Relaxed structures from a DFT study of interstitial Ag at the Cd core of the Frank partial of interstitial type in CdTe (F-43m)

They can include metastable forms and reference structures, such as a clean host or a free molecule. Learned potentials proposed many of the starting structures, and made any amorphous part.

Carriers that the clean core traps (312 Cd and 312 Te atoms, charge +2), relaxed in r2SCAN:
624
Lattice="24.1519 -24.6526 0.0031 23.9229 24.6526 -0.1369 0 0 18.5481" pbc="T T T"
Te 33.348 -8.512 -0.052
Cd 36.125 -8.011 -0.074
Te 28.103 -4.263 -0.055
Cd 30.838 -3.456 -0.071
Te 38.97 -2.083 -0.084
Te 30.808 -0.556 -0.053
Te 22.634 -0.449 -0.05
Cd 25.351 0.46 -0.059
Te 25.309 3.311 -0.07
Te 33.555 3.364 -0.087
Cd 28.019 4.239 -0.089
Cd 35.836 5.187 -0.107
Te 19.862 7.135 -0.068
Te 28.044 7.093 -0.099
Cd 22.586 8.002 -0.085
Te 35.937 8.005 -0.116
Cd 38.495 9.314 -0.11
Te 22.677 10.855 -0.094
Te 14.631 11.636 -0.066
Cd 17.408 12.178 -0.084
Te 28.079 18.466 -0.13
Cd 27.906 -18.439 -0.023
Te 27.912 -15.621 -0.024
Cd 30.603 -14.773 -0.023
Te 14.688 -12.51 0.022
Te 30.618 -11.954 -0.034
Te 22.634 -11.83 -0.025
Cd 33.387 -11.372 -0.039
Cd 17.259 -11.246 -0.002
Cd 25.302 -10.853 -0.034
Te 17.364 -8.404 -0.005
Cd 12.058 -8.153 0.02
Te 25.34 -8.013 -0.04
Cd 19.943 -7.161 -0.024
Cd 28.039 -7.117 -0.049
Te 12.228 -5.328 0.048
Cd 6.767 -5.1 0.016
Te 19.975 -4.301 -0.026
Cd 22.648 -3.306 -0.04
Te 6.711 -2.281 0.008
Cd 4.054 -1.388 0.009
Cd 17.062 0.309 -0.036
Te 17.016 3.324 0.015
Cd 19.743 4.25 -0.044
Te 11.848 8.554 0.021
Cd 14.687 8.762 -0.039
Cd 36.794 -0.268 0.184
Cd 11.814 5.795 0.297
Cd 37.757 1.885 1.917
Te 8.041 1.56 2.014
Cd 13.675 -1.018 2.093
Te 37.427 -9.071 2.249
Te 40.253 -5.834 2.192
Cd 43.016 -5.195 2.192
Te 16.011 -4.672 2.241
Cd 34.905 -4.003 2.245
Te 43.122 -2.382 2.169
Cd 40.512 -1.436 2.186
Cd 8.062 -1.237 2.233
Te 34.813 -1.025 2.214
Te 40.512 1.365 2.188
Cd 5.336 2.392 2.191
Cd 45.487 2.387 2.201
Te 29.432 3.319 2.24
Te 12.855 4.109 2.237
Cd 32.104 4.323 2.206
Te 37.383 4.632 2.224
Cd 40.01 5.78 2.193
Te 23.96 7.074 2.236
Te 32.088 7.214 2.207
Cd 26.659 8.02 2.219
Cd 34.502 8.766 2.183
Te 26.731 10.867 2.21
Te 18.639 11.077 2.239
Te 34.669 11.594 2.193
Cd 21.372 11.85 2.226
Cd 29.393 11.901 2.197
Te 21.414 14.69 2.21
Te 29.462 14.752 2.191
Cd 24.108 15.59 2.203
Cd 16.086 15.99 2.221
Cd 32.046 15.97 2.181
Te 24.11 18.424 2.188
Cd 26.765 19.412 2.189
Cd 24.113 23.217 2.179
Te 24.188 -23.266 2.305
Te 21.37 -19.457 2.318
Te 29.181 -19.447 2.282
Cd 24.001 -18.43 2.309
Te 16.024 -16.067 2.328
Te 31.91 -15.753 2.286
Te 23.95 -15.607 2.3
Cd 18.623 -14.892 2.312
Cd 26.609 -14.643 2.291
Te 34.678 -12.361 2.306
Te 18.662 -12.065 2.311
Te 26.62 -11.814 2.289
Cd 13.288 -11.725 2.339
Cd 29.32 -10.953 2.284
Cd 21.276 -10.923 2.296
Te 21.32 -8.078 2.292
Te 29.345 -8.115 2.275
Cd 15.951 -7.527 2.283
Cd 32.093 -7.414 2.265
Cd 23.989 -7.08 2.284
Te 8.228 -5.853 2.307
Te 32.116 -4.537 2.253
Te 24.04 -4.23 2.275
Cd 18.569 -3.395 2.295
Cd 26.742 -3.316 2.269
Te 2.827 -2.405 2.332
Te 18.515 -0.51 2.29
Te 26.76 -0.46 2.267
Cd 21.218 0.47 2.267
Cd 29.464 0.466 2.281
Te 21.166 3.331 2.273
Cd 23.899 4.223 2.255
Cd 15.643 4.585 2.259
Cd 7.68 6.09 2.284
Te 15.835 7.506 2.268
Cd 18.587 8.214 2.251
Cd 13.334 12.709 2.255
Te 13.429 -8.893 2.364
Cd 10.804 -4.59 2.361
Cd 10.526 9.464 2.373
Te 10.876 -1.751 2.451
Cd 36.913 -0.217 4.014
Cd 11.769 5.464 4.448
Cd 38.894 -4.91 4.484
Te 38.994 -2.086 4.482
Cd 44.387 -1.443 4.494
Te 3.975 1.441 4.503
Te 44.274 1.364 4.535
Cd 8.938 2.362 4.545
Te 33.567 3.397 4.523
Te 41.385 5.047 4.534
Te 28.036 7.099 4.544
Te 35.937 8.031 4.497
Cd 30.697 8.134 4.527
Cd 38.51 9.314 4.5
Te 22.685 10.856 4.541
Te 30.759 11 4.522
Cd 25.377 11.793 4.531
Cd 33.275 12.373 4.518
Te 25.436 14.637 4.518
Te 17.368 14.992 4.55
Cd 28.099 15.641 4.512
Cd 20.12 15.673 4.529
Te 20.137 18.5 4.516
Te 28.114 18.481 4.495
Cd 22.825 19.396 4.51
Te 22.855 22.229 4.501
Cd 25.478 -22.244 4.587
Te 25.283 -19.42 4.621
Cd 20.08 -18.528 4.647
Cd 27.924 -18.447 4.606
Te 20.004 -15.722 4.634
Te 27.908 -15.627 4.606
Cd 30.595 -14.775 4.587
Cd 22.637 -14.655 4.622
Te 14.702 -12.512 4.643
Te 30.615 -11.954 4.602
Te 22.634 -11.825 4.62
Cd 33.376 -11.338 4.624
Cd 17.263 -11.221 4.619
Cd 25.304 -10.848 4.612
Te 33.346 -8.488 4.596
Te 17.349 -8.378 4.601
Te 25.348 -8.007 4.605
Cd 36.131 -8.026 4.579
Cd 19.942 -7.173 4.611
Cd 28.048 -7.107 4.599
Cd 6.806 -5.074 4.609
Te 36.082 -5.131 4.58
Te 19.985 -4.313 4.595
Te 28.119 -4.251 4.591
Cd 14.694 -3.917 4.631
Cd 30.857 -3.447 4.577
Cd 22.655 -3.306 4.591
Te 6.836 -2.243 4.575
Cd 4.156 -1.376 4.609
Te 22.642 -0.45 4.581
Te 30.903 -0.54 4.577
Cd 17.109 0.409 4.617
Cd 25.355 0.462 4.587
Cd 33.55 0.493 4.568
Cd 41.643 2.261 4.601
Te 25.316 3.313 4.575
Te 16.97 3.365 4.577
Cd 28.023 4.248 4.564
Cd 19.724 4.251 4.583
Te 8.959 5.167 4.608
Cd 35.84 5.227 4.554
Te 19.862 7.135 4.571
Cd 22.588 8.003 4.558
Te 11.831 8.312 4.626
Cd 14.638 8.727 4.572
Te 14.594 11.598 4.58
Cd 17.374 12.15 4.557
Te 9.499 -9.448 4.657
Cd 12.03 -8.094 4.682
Te 14.582 -1.06 4.683
Te 12.138 -5.262 4.755
Te 11.683 1.762 4.939
Cd 11.54 -1.098 5.082
Cd 37.68 2.171 5.113
Te 40.217 -5.792 6.834
Cd 42.983 -5.2 6.83
Te 43.081 -2.375 6.813
Cd 40.499 -1.389 6.765
Te 35.072 -0.821 6.781
Te 7.646 1.4 6.815
Te 40.06 1.37 6.788
Te 37.371 4.433 6.797
Cd 39.898 5.774 6.808
Te 32.094 7.204 6.842
Cd 34.51 8.752 6.821
Te 34.674 11.577 6.834
Cd 29.392 11.9 6.847
Te 21.421 14.68 6.84
Te 29.452 14.75 6.839
Cd 24.113 15.59 6.834
Cd 32.03 15.979 6.847
Te 24.13 18.426 6.821
Cd 26.787 19.416 6.811
Cd 24.181 23.246 6.772
Te 24.232 -23.239 6.932
Te 29.189 -19.401 6.938
Cd 24.013 -18.426 6.941
Te 31.897 -15.709 6.919
Te 23.962 -15.604 6.939
Cd 18.605 -14.892 6.944
Cd 26.625 -14.638 6.93
Te 34.687 -12.399 6.92
Te 18.647 -12.062 6.941
Te 26.637 -11.806 6.927
Cd 21.265 -10.924 6.939
Cd 29.336 -10.932 6.921
Te 37.425 -9.066 6.906
Te 21.315 -8.077 6.932
Te 29.383 -8.088 6.914
Cd 15.98 -7.59 6.947
Cd 32.129 -7.344 6.913
Cd 23.984 -7.075 6.922
Te 16.097 -4.741 6.93
Te 32.186 -4.46 6.898
Te 24.037 -4.224 6.915
Cd 34.966 -3.829 6.88
Cd 18.616 -3.379 6.914
Cd 26.74 -3.31 6.91
Te 2.883 -2.396 6.916
Te 18.558 -0.502 6.913
Te 26.785 -0.454 6.902
Cd 29.506 0.445 6.91
Cd 21.247 0.477 6.902
Cd 5.04 2.442 6.904
Cd 45.515 2.38 6.853
Te 21.159 3.339 6.902
Te 29.447 3.307 6.873
Cd 23.893 4.227 6.891
Cd 32.121 4.312 6.854
Cd 7.7 6.15 6.916
Te 23.965 7.078 6.877
Te 15.807 7.491 6.907
Cd 26.663 8.023 6.868
Cd 18.58 8.206 6.889
Cd 10.531 9.405 6.916
Te 26.729 10.87 6.854
Te 18.633 11.066 6.874
Cd 21.37 11.839 6.857
Cd 13.334 12.715 6.904
Cd 16.077 16.024 6.863
Te 21.386 -19.462 6.963
Te 16.003 -16.074 6.956
Cd 13.293 -11.746 6.957
Te 13.442 -8.917 6.976
Te 8.164 -5.844 6.967
Cd 8.069 -1.41 6.966
Cd 15.901 4.535 6.968
Cd 10.694 -4.517 7.094
Te 12.972 4.717 7.102
Te 10.746 -1.746 7.604
Te 11.994 2.137 7.645
Cd 37.363 0.19 8.217
Te 14.539 -0.909 8.821
Cd 9.198 2.529 8.811
Cd 44.465 -1.382 9.053
Cd 33.7 0.373 9.144
Te 44.113 1.398 9.114
Cd 41.413 2.214 9.145
Te 41.341 5.018 9.119
Cd 35.801 5.14 9.142
Te 35.965 7.953 9.099
Cd 38.503 9.319 9.13
Te 20.151 18.504 9.131
Te 28.073 18.472 9.149
Cd 22.831 19.419 9.128
Te 22.913 22.252 9.09
Te 30.63 -11.937 9.242
Cd 33.398 -11.342 9.236
Cd 25.302 -10.85 9.244
Te 33.366 -8.479 9.226
Te 25.352 -8.007 9.237
Cd 36.139 -7.953 9.218
Cd 28.052 -7.102 9.23
Te 36.09 -5.047 9.218
Cd 38.906 -4.846 9.16
Te 19.98 -4.299 9.249
Te 28.133 -4.247 9.221
Cd 14.672 -3.751 9.162
Cd 30.863 -3.408 9.212
Cd 22.654 -3.302 9.237
Te 39.081 -2.014 9.237
Te 30.965 -0.519 9.204
Te 22.649 -0.445 9.227
Cd 17.059 0.31 9.24
Cd 25.373 0.46 9.228
Te 25.318 3.312 9.206
Te 33.562 3.332 9.158
Cd 28.03 4.238 9.194
Cd 19.742 4.251 9.232
Te 9.046 5.268 9.225
Te 19.862 7.136 9.207
Te 28.05 7.092 9.183
Cd 22.585 8.006 9.193
Cd 30.717 8.122 9.175
Cd 14.689 8.768 9.239
Te 22.676 10.858 9.181
Te 30.767 10.988 9.163
Te 14.632 11.644 9.221
Cd 25.366 11.794 9.171
Cd 17.41 12.18 9.194
Cd 33.299 12.331 9.18
Te 25.418 14.637 9.162
Te 17.388 15.018 9.174
Cd 28.078 15.634 9.155
Cd 20.144 15.68 9.157
Cd 25.412 -22.231 9.292
Te 25.273 -19.407 9.268
Cd 20.043 -18.55 9.268
Cd 27.914 -18.43 9.258
Te 19.985 -15.738 9.262
Te 27.918 -15.611 9.254
Cd 30.61 -14.758 9.253
Cd 22.62 -14.67 9.253
Te 14.686 -12.506 9.284
Te 22.634 -11.836 9.252
Cd 17.26 -11.245 9.267
Te 9.512 -9.485 9.293
Te 17.367 -8.403 9.267
Cd 12.058 -8.158 9.308
Cd 19.946 -7.159 9.251
Te 12.228 -5.332 9.33
Cd 6.761 -5.097 9.297
Te 6.702 -2.278 9.285
Cd 4.043 -1.389 9.282
Te 3.891 1.429 9.255
Te 17.016 3.324 9.29
Te 11.851 8.557 9.297
Cd 11.818 5.798 9.572
Cd 37.498 2.189 9.981
Te 8.054 1.56 11.288
Te 43.362 -2.426 11.431
Cd 13.668 -1.024 11.367
Te 37.371 4.539 11.442
Cd 39.941 5.8 11.421
Te 37.428 -9.029 11.538
Cd 32.122 -7.353 11.541
Te 40.252 -5.803 11.462
Te 16.013 -4.681 11.514
Te 32.158 -4.471 11.535
Te 24.053 -4.225 11.547
Cd 26.755 -3.307 11.541
Cd 40.845 -1.434 11.523
Cd 8.056 -1.237 11.509
Te 34.952 -0.824 11.541
Te 26.818 -0.453 11.533
Cd 29.553 0.437 11.538
Cd 21.217 0.47 11.537
Te 40.089 1.323 11.515
Cd 5.354 2.397 11.465
Cd 45.382 2.367 11.45
Te 21.168 3.332 11.546
Te 29.449 3.299 11.508
Te 12.856 4.111 11.513
Cd 23.903 4.224 11.527
Cd 32.127 4.29 11.478
Cd 15.644 4.585 11.533
Te 23.961 7.075 11.511
Te 32.122 7.18 11.48
Te 15.836 7.506 11.543
Cd 26.66 8.019 11.497
Cd 18.588 8.216 11.527
Cd 34.602 8.64 11.488
Te 26.728 10.867 11.486
Te 18.64 11.078 11.515
Te 34.709 11.49 11.478
Cd 21.372 11.854 11.502
Cd 29.389 11.899 11.477
Cd 13.337 12.744 11.534
Te 21.412 14.694 11.488
Te 29.457 14.751 11.468
Cd 24.101 15.605 11.478
Cd 16.087 16.017 11.493
Cd 32.04 15.972 11.47
Te 24.094 18.441 11.465
Cd 18.862 19.42 11.465
Cd 26.75 19.42 11.464
Cd 24.099 23.229 11.462
Te 24.103 -23.257 11.566
Te 21.351 -19.466 11.59
Te 29.194 -19.442 11.558
Cd 23.983 -18.428 11.581
Te 16.002 -16.053 11.586
Te 31.918 -15.741 11.56
Te 23.945 -15.604 11.575
Cd 18.611 -14.893 11.584
Cd 26.606 -14.634 11.565
Te 34.686 -12.341 11.58
Te 18.658 -12.067 11.582
Cd 13.295 -11.755 11.621
Te 26.633 -11.803 11.564
Cd 21.274 -10.922 11.569
Cd 29.333 -10.928 11.558
Te 13.435 -8.919 11.641
Te 21.325 -8.077 11.565
Te 29.375 -8.087 11.55
Cd 15.951 -7.538 11.558
Cd 23.994 -7.076 11.558
Te 8.223 -5.853 11.588
Cd 10.802 -4.595 11.641
Cd 34.928 -3.831 11.558
Cd 18.569 -3.398 11.567
Te 2.812 -2.395 11.608
Cd 37.748 -0.629 11.619
Te 18.515 -0.512 11.562
Cd 7.69 6.102 11.559
Cd 10.533 9.482 11.646
Te 10.869 -1.757 11.729
Te 39.113 -2.001 13.718
Cd 11.774 5.469 13.723
Cd 25.468 -22.243 13.814
Cd 38.929 -4.798 13.757
Te 6.821 -2.236 13.849
Cd 44.406 -1.398 13.848
Te 22.647 -0.451 13.845
Cd 25.364 0.459 13.833
Te 3.965 1.445 13.757
Te 44.111 1.395 13.776
Cd 41.449 2.326 13.799
Cd 8.947 2.365 13.818
Te 25.323 3.311 13.842
Te 33.509 3.306 13.824
Cd 28.036 4.239 13.828
Cd 35.84 4.918 13.818
Te 41.319 5.102 13.777
Te 19.862 7.133 13.845
Te 28.05 7.092 13.811
Te 36.008 7.794 13.791
Cd 22.587 8.003 13.831
Cd 30.717 8.118 13.79
Cd 14.639 8.732 13.844
Cd 38.497 9.258 13.789
Te 22.682 10.856 13.816
Te 30.767 10.986 13.789
Te 14.596 11.604 13.847
Cd 25.371 11.797 13.803
Cd 17.375 12.158 13.829
Cd 33.298 12.333 13.774
Te 25.429 14.641 13.789
Te 17.368 14.999 13.816
Cd 28.09 15.645 13.784
Cd 20.121 15.675 13.81
Te 20.131 18.501 13.808
Te 28.105 18.486 13.766
Cd 22.81 19.414 13.791
Te 22.865 22.248 13.802
Te 25.284 -19.418 13.882
Cd 20.043 -18.531 13.907
Cd 27.925 -18.439 13.874
Te 19.989 -15.722 13.907
Te 27.915 -15.618 13.875
Cd 30.601 -14.757 13.859
Cd 22.624 -14.657 13.896
Te 14.703 -12.557 13.922
Te 30.632 -11.934 13.874
Te 22.633 -11.826 13.892
Cd 33.392 -11.3 13.896
Cd 17.253 -11.238 13.893
Cd 25.303 -10.848 13.884
Te 9.51 -9.484 13.922
Te 17.348 -8.392 13.874
Te 33.37 -8.448 13.867
Te 25.353 -8.006 13.878
Cd 36.145 -7.913 13.856
Cd 19.938 -7.178 13.882
Cd 28.054 -7.103 13.873
Cd 6.794 -5.065 13.881
Te 36.102 -5.012 13.881
Te 19.985 -4.317 13.866
Te 28.126 -4.249 13.863
Cd 14.694 -3.926 13.903
Cd 30.856 -3.413 13.861
Cd 22.655 -3.307 13.859
Cd 4.139 -1.372 13.889
Te 30.966 -0.526 13.867
Cd 17.107 0.405 13.888
Cd 33.708 0.379 13.923
Te 16.97 3.362 13.85
Cd 19.724 4.249 13.855
Te 8.964 5.17 13.882
Te 11.833 8.318 13.897
Cd 12.034 -8.111 13.954
Te 12.141 -5.278 14.027
Te 14.582 -1.069 13.955
Te 11.69 1.764 14.214
Cd 11.543 -1.095 14.356
Cd 45.525 2.379 16.019
Te 40.209 -5.789 16.099
Cd 42.97 -5.184 16.118
Te 43.037 -2.362 16.104
Cd 29.471 0.437 16.138
Te 7.643 1.402 16.079
Te 29.441 3.301 16.149
Cd 39.913 5.765 16.139
Te 23.966 7.075 16.146
Te 32.104 7.2 16.113
Cd 26.665 8.019 16.129
Cd 34.569 8.68 16.056
Te 26.729 10.867 16.12
Te 18.632 11.066 16.145
Te 34.696 11.519 16.084
Cd 21.369 11.841 16.134
Cd 29.39 11.898 16.105
Te 21.418 14.681 16.122
Te 29.451 14.749 16.103
Cd 24.109 15.591 16.109
Cd 16.075 16.032 16.128
Cd 32.027 15.98 16.093
Te 24.127 18.427 16.092
Cd 26.783 19.416 16.087
Cd 24.174 23.245 16.091
Te 24.243 -23.239 16.163
Te 21.377 -19.462 16.209
Te 29.187 -19.401 16.205
Cd 24.004 -18.429 16.198
Te 31.896 -15.709 16.189
Te 23.962 -15.605 16.205
Cd 18.595 -14.894 16.223
Cd 26.625 -14.64 16.199
Te 34.686 -12.398 16.187
Te 18.642 -12.063 16.217
Cd 13.3 -11.769 16.231
Te 26.639 -11.807 16.198
Cd 21.26 -10.926 16.209
Cd 29.338 -10.931 16.194
Te 37.423 -9.063 16.153
Te 13.447 -8.937 16.247
Te 21.31 -8.08 16.204
Te 29.386 -8.088 16.188
Cd 15.98 -7.598 16.219
Cd 32.133 -7.338 16.189
Cd 23.978 -7.079 16.191
Te 8.163 -5.845 16.228
Te 16.098 -4.748 16.202
Te 32.186 -4.457 16.171
Te 24.028 -4.229 16.185
Cd 34.943 -3.7 16.194
Cd 18.615 -3.383 16.184
Cd 26.73 -3.317 16.174
Te 2.877 -2.396 16.201
Cd 8.069 -1.407 16.235
Cd 40.437 -1.36 16.176
Te 18.558 -0.505 16.183
Te 26.756 -0.461 16.163
Cd 21.247 0.475 16.165
Te 40.221 1.399 16.159
Cd 5.034 2.441 16.16
Te 21.16 3.336 16.173
Cd 23.895 4.224 16.155
Cd 32.116 4.316 16.152
Cd 15.901 4.533 16.241
Te 37.361 4.458 16.18
Cd 7.698 6.15 16.187
Te 15.807 7.488 16.177
Cd 18.579 8.205 16.162
Cd 10.53 9.406 16.187
Cd 13.332 12.719 16.167
Te 15.995 -16.078 16.257
Te 35.101 -0.744 16.266
Cd 10.694 -4.518 16.359
Te 12.971 4.717 16.377
Te 10.745 -1.747 16.874
Te 11.99 2.139 16.922
Cd 37.761 2.003 17.458
Te 14.542 -0.907 18.092
Cd 9.186 2.527 18.085
Cd 33.428 0.436 18.263
Te 36.066 -5.117 18.445
Cd 38.884 -4.904 18.444
Cd 14.673 -3.749 18.431
Cd 44.402 -1.442 18.39
Te 44.354 1.367 18.379
Cd 41.732 2.265 18.354
Te 41.399 5.049 18.414
Cd 30.707 8.132 18.426
Te 30.764 10.996 18.424
Cd 25.369 11.788 18.44
Cd 33.295 12.342 18.394
Te 25.422 14.631 18.43
Te 17.383 15.015 18.44
Cd 28.082 15.629 18.423
Cd 20.136 15.689 18.436
Te 20.149 18.513 18.413
Cd 22.839 19.405 18.408
Te 22.878 22.236 18.388
Cd 25.409 -22.232 18.535
Te 25.263 -19.41 18.529
Cd 20.087 -18.519 18.535
Te 20.003 -15.714 18.534
Cd 22.639 -14.66 18.524
Te 9.51 -9.474 18.541
Te 3.892 1.428 18.514
Te 9.041 5.266 18.498
